DFT results

compound  space group  theory  density by the RPA [g/cm³]  experimental value
kaolinite (Al₂Si₂O₅(OH)₄)  -  derived from the RPA on the volume (on r²SCAN's orbitals)  2.588  density = 2.6 g/cm³ (kaolinite, 298 K)
Ag₂GeSeS₂  Cmc2₁  derived from the RPA on the volume (on r²SCAN's orbitals)  5.13  -